Simulation summary

According to DFT (PBEsol), the Al2 Ir1 Ti1(100) surface (I-4m2) (11.7 Å slab) has a near-Fermi-level density of states (DOS, window half-width ≈ 0.2 eV) of 0.511 states/eV per atom.
According to hybrid DFT (HSE06), MgSc2Au4In (R-3m) (remark: doubtful: it includes the strain energy of another functional's geometry) has a heat of formation of -0.73 eV/atom.
According to hybrid DFT (HSE06), Ag1 Al8 Cu2 Ni3 (Pm) has a theoretical bandgap of 0.00 eV.
According to DFT (r2SCAN), YLuInSc3Pd6 (Imm2) has a mean separation ⟨d⟩ between indium and its 8 closest neighbors of 2.912 Å.
At the PET-OMat-S (machine-learned potential) level, Ag2Au3Sn (C2) shows a transverse sound velocity v<sub>t</sub> of the polycrystalline aggregate of 0.996 km/s and a Debye temperature from elastic constants of 126.7 K.
At the HISS level, Ni3 Rb2 S4 (Fmmm) shows a theoretical bandgap of 2.79 eV.
According to rVV10, a neutral Se vacancy (4-fold site) in KCu3Se2 (C2/m) (36-atom cell, from the pure elements) (remark: doubtful: it includes the strain energy of another functional's geometry) has a formation energy E<sub>f</sub> of 1.48 eV.
At the r²SCAN+D3(BJ)-ATM level, the Vac<sub>S</sub><sup>0</sup> defect (site 1 of 3) in Ba2 S4 V1 (P2<sub>1</sub>/m) (28-atom simulation cell) shows a near-Fermi-level density of states (DOS, window half-width ≈ 0.4 eV) of 0.277 states/eV per atom, a degree of spin polarisation around E<sub>F</sub> of 99.87 %, a total spin magnetic moment of the cell of 6 μ_B and a max. atomic spin moment m<sub>s</sub> of 1.683 μ_B.
According to r²SCAN+SOC, Ga1 Mg1 Sc1 (P31m) has a near-Fermi-level density of states (DOS, window half-width ≈ 0.4 eV) of 0.368 states/eV per atom.
At the DFT (r2SCAN) level, ZrPt4HgAu3 (Fmm2) (remark: doubtful: the cell and its end members may not have kept one structure) shows a mixing enthalpy with respect to I4/mmm ZrPt<sub>4</sub>Au<sub>4</sub> and I4/mmm ZrPt<sub>4</sub>Hg<sub>4</sub> of -7.161 meV/atom.
At the DFT (PBEsol) level, a neutral In-on-Al antisite (site 2 of 2) in InAl3Sb4 (I-42m) (32-atom cell, from the pure elements) shows a formation energy E<sub>f</sub> of 0.19 eV.
At the hybrid DFT (HSE06) level, Ba2 In1 Pt2 (C2/c) (remark: doubtful: it includes the strain energy of another functional's geometry) shows a heat of formation of -0.83 eV/atom.
According to DFT (r2SCAN), Cu1 Ga1 In2 (P4/mmm) has a ρ<sub>calc</sub> of 7.698 g/cm3, an average nearest-neighbor distance of 2.985 Å, a mean separation ⟨d⟩ between indium and its 12 closest neighbors of 3.030 Å and a mean separation ⟨d⟩ between copper and its 12 closest neighbors of 3.030 Å.
According to hybrid DFT (HSE06), Au2 Ba3 P4 Zn2 (P-3m1) has a near-Fermi-level density of states (DOS, window half-width ≈ 0.4 eV) of 0.096 states/eV per atom.
At the vdW-DF2 level, Ir8 W1 (I4/mmm) shows a near-Fermi-level density of states (DOS, window half-width ≈ 0.4 eV) of 0.952 states/eV per atom.
At the DFT (PBEsol) level, Ba6 Pd2 Zn1 (P-31m) shows a heat of formation of -0.27 eV/atom.